## Na4(O2)3 in Cc
DFT (r2SCAN) results
intraband plasma frequency: 0.27 eV
square root of the mean-square Fermi velocity: 0.57 ×10⁵ m/s
figure of merit ρ0λ: 413 ×10⁻¹⁶ Ω m²
minimum plasma frequency: 0.23 eV
largest principal value of ωp: 0.32 eV
best-axis ρλ: 291 ×10⁻¹⁶ Ω m²